First-principles data

| crystal | space group | functional | result |
|---|---|---|---|
| thallium pyrovanadate | P-3m1 | r2SCAN+rVV10 | calculated lowest direct bandgap 2.59 eV |
| sodium fluoborate | Pmn2_1 | r²SCAN | static dielectric constant 5.0 |
| Sr2Pt2I | P6_3/mmc | r2SCAN+rVV10 | maximum plasma frequency over all directions 3.36 eV; ratio of the second-smallest to the smallest plasma frequency 2.8 |
| In4Sn | I4/m | r2SCAN+rVV10 | ⟨σ_abs⟩/V over the 700–1350 nm band for a small sphere in H₂O 1.1 μm² per μm³; ⟨σ_abs⟩/V over the 400–700 nm band for a small sphere in H₂O 3.8 μm² per μm³ |